Task: estimate the GW (G₀W₀@PBE) result for YCl3 (yttrium(III) chloride) in #176.
Answer: calculated E_gap 6.16 eV

Task: estimate the r2SCANh result for Hf4IrRh3As4 in P-43m.
Answer: calculated E_gap 1.00 eV

In experiments on Si0.5Ge0.5 (alloy, amorphous), the optical gap is 1.43 eV (film, hydrogenated a-Si,Ge:H, about 50 at.% Ge, magnetron sputtered, Tauc plot).
Task: estimate the HSE06 hybrid DFT result for ordered Si0.5Ge0.5 in #186.
Answer: calculated E_gap 1.06 eV

Q: What does DD-RSH-CAM give for Ag4SiGeS6 in #8 (at 8 GPa)?
A: The calculated E_gap is 2.36 eV.

Task: estimate the HSE06 hybrid DFT result for BaSn2Te3 in #164.
Answer: calculated E_gap 0.97 eV

Task: estimate the HSE06 hybrid DFT result for Ba2Hg2PBiO in Cm (remark: doubtful: the cells may differ in a second way, such as a distortion that only some of them made, so their differences needn't come from the stated change).
Answer: calculated E_gap 0.00 eV

Task: estimate the GW (G₀W₀@PBE) result for MgZn3STe3 in #38 (-1% uniaxial strain along [100]).
Answer: calculated E_gap 1.33 eV

Task: estimate the DFT-LDA result for AuPd2In2 in #107.
Answer: calculated E_gap 0.00 eV